bare Cu(111) vs. AlN(0001) with θ(NH2) = 0.75 and θ(NH3) = 0.25 per top Al atom, initial uptake of HfI4 with no inhibitor, precursor at 10 Pa by transition-state theory on optB88-vdW//r2SCAN+rVV10 (no better than guessing on published processes) (remark: r2SCAN+rVV10 missed its lab check on sticking probabilities; first steps on ideal surfaces, not a film's selectivity; this approach missed its lab check on selectivity; uptake on Cu(111) may be too high) => log10 of the uptake rate on Cu(111) over that on AlN (150 °C) 0.0, log10 of the uptake rate on Cu(111) over that on AlN (250 °C) 0.0, log10 of the uptake rate on Cu(111) over that on AlN (350 °C) -0.8